formula & symmetry & case & functional & remark & result \\
\hline
amorphous 2:1:3 indium-gallium-zinc oxide & - & In atom (bonded to 6 O; 2.67 Å from the defect) at interstitial H (charge -1; as a hydroxyl; nearest metals Ga at 2.3 Å, In at 2.7 Å, Zn at 2.7 Å, In at 2.9 Å and In at 3.0 Å) & r2SCAN & not checked against measurements; a learned potential made the glass; the structure isn't a minimum in HSE06; it may ionize in a larger cell; metals trap two of the electrons, and in HSE06 such forms are almost never as stable as charge +1; without the cell's charged background, about 0.2 eV higher per unit of positive charge; with the core hole its sign may differ & In 1s binding energy shift in the initial-state approximation, relative to the In mean in the pristine film -0.01 eV; initial-state contribution to the In 1s binding energy shift, referenced to the same atom with no defect present 0.23 eV \\
Mg_6/TaC(100) (clean surface) & - & most favorable lying-down configuration & r²SCAN+rVV10 & - & min. d(Mg–Mg), intracluster 3.12 Å; shortest adsorbate–C(surface) distance 2.21 Å; Bader net charge on the supported cluster (positive = electron-deficient) 6.03 e; total Hirshfeld spin moment of the cluster 0.0 μ_B; adhesion energy relative to the free cluster frozen in its supported geometry (positive = bound) 10.61 eV \\
amorphous 1:4:1 indium-gallium-zinc oxide & - & Ga atom (bonded to 4 O; 2.54 Å from the defect) at an O vacancy holding two H (charge +2; as one H on metal and a hydroxyl; the missing O was bonded to 3 Ga; nearest metals Ga at 1.5 Å, Zn at 2.9 Å, Ga at 3.0 Å, Ga at 3.0 Å and Ga at 3.0 Å) & HSE06 on r²SCAN geometries & such values missed their lab check; a learned potential made the glass; includes a lasting rearrangement of the glass & ⁷¹Ga C_Q 34.4 MHz \\
the aqueous cleavage of the Si-Ge bond of SiF3-Ge(SiH3)3 (a cluster model of SiGe) by F⁻ & - & 3 further explicit waters, etchant at 1 mol/L, an alternative to the lowest path found, associative path & PBE0-D3(BJ)/SMD//B3LYP-D4 & this method missed its lab check; rough, as a constrained structure stands in for a saddle; ωB97M-V's barriers for Ge and SiGe are far above those from measured etch rates & ΔG‡ at 25 °C (maximum rise in G from the reactants or any prior minimum) 33.6 kJ mol⁻¹ \\
aqueous Si–Si bond cleavage in SiH(OH)$_2$-SiH$_3$ (a cluster model of silicon) by H2O with the assistance of NH$_3$ & - & with 3 extra explicit water molecules and 1 M etchant, via an associative route & LC-ωPBE-D3(BJ)/SMD//B3LYP-D4 & this method missed its lab check; the change with temperature is unreliable & log10 of the reaction rate per bond in 1/s from the Eyring equation at 80 °C with 1 M etchant 1.8 \\
the gas-phase abstraction Si(OCH3)4 + Br → Si(OCH2)(OCH3)3 + HBr & - & - & collision-limit rate theory on ωB97M-V//ωB97X-D3(BJ) & no saddle was found, and the real rate may be far lower & log₁₀ of an upper limit to the reaction efficiency per collision at 100 °C in the high-pressure limit -4.3; log₁₀ of an upper limit to the reaction efficiency per collision at 200 °C in the high-pressure limit -2.9; log₁₀ of an upper limit to the reaction efficiency per collision at 300 °C in the high-pressure limit -2.0; log₁₀ of an upper limit to the reaction efficiency per collision at 400 °C in the high-pressure limit -1.3 \\
amorphous 4:1:1 indium-gallium-zinc oxide & - & O atom (bonded to 3 In and 1 Zn at 2.13 to 2.23 Å), undefected host, quenched structure no. 5 & r2SCAN & such values missed their lab check; a learned potential made the glass & ¹⁷O quadrupolar coupling constant C_Q -2.39 MHz; η$_Q$ 0.33 \\
HfO$_2$ (hafnium oxide) & Pca2$_1$ & Si substituting for Hf, C1 geometry, q = -1 & RPBE at r²SCAN's lattice & - & average distance between the defect Si atom and 3 neighboring O atoms 1.724 Å \\